First-principles data

Q: What does optB88-vdW//rev-vdW-DF2 give for the reaction Rh(CH3C(O)CHC(CH2)O)(acac)* → Rh(acac)* + CH3C(O)CHC(CH2)O* on Rh(111) precovered with 2.5 I per nm² (1.57 nm² cell, acac: acetylacetonate) (remark: the same calculation in rev-vdW-DF2 missed its lab check on clean surfaces' barriers; DFT didn't follow the whole path; the clean surface's cell may differ in width; the clean surface's value is doubtful)?
A: The energy of the transition state less that on the clean surface, both relative to the gas is 0.30 eV.

Task: estimate the r²SCAN+rVV10 result for tetragonal (P42/nmc) HfO2 with Ti on 6.25% of the cation sites (clamped to the polar phase's (001) plane at -1% biaxial strain, in its own lowest orientation, one quasi-random Hf30Ti2O64 cell) (remark: this method missed its lab check; the tetragonal cell is distorted, and is tetragonal only on average).
Answer: energy relative to the polar Pca21 film 61.4 meV per formula unit